Task: estimate the r2SCAN+rVV10 result for Eu3Bi2S4F4 (space group I4/mmm).
Answer: number of 5d electrons per europium atom in filled states 0.9, occupied Eu 5d band center relative to the Fermi level -5.59 eV, number of 4f electrons per europium atom in filled states 6.7, occupied Eu 4f band center relative to the Fermi level -0.36 eV, number of 6s electrons per bismuth atom in filled states 1.9 and occupied Bi 6s band center relative to the Fermi level -11.38 eV

Q: What does r²SCAN give for La2Pt3Si4Zn (space group P-4m2, no. 115)?
A: The number of 3d electrons per zinc atom in filled states is 9.9, the occupied Zn 3d band center relative to the Fermi level is -7.64 eV, the number of 3p electrons per silicon atom in filled states is 3.0 and the occupied Si 3p band center relative to the Fermi level is -3.69 eV.